First-principles data

RbCr2BrCl4 (P4/mmm); PBE; magnetic moment per atom: 0.00 μ_B/atom
SrIBr (strontium bromide iodide) (Pnma); optB86b-vdW; magnetic moment per atom: 0.00 μ_B/atom
Ca2Al2O5 (dicalcium aluminate) (Ima2); r2SCAN; magnetic moment per atom: 0.00 μ_B/atom
Al1 Li1 Ni2 (Fm-3m); r2SCAN; magnetic moment per atom: 0.08 μ_B/atom
CrP2O6 (I4122); PBE; magnetic moment per atom: 0.44 μ_B/atom
RbAuS3 (C2/m); r²SCAN+rVV10; magnetic moment per atom: 0.00 μ_B/atom
Ba1 Cr2 O4 (P21/m); r²SCAN+U; magnetic moment per atom: 0.00 μ_B/atom
Be2 Nb2 Zn1 (P4/mbm); r2SCAN; magnetic moment per atom: 0.00 μ_B/atom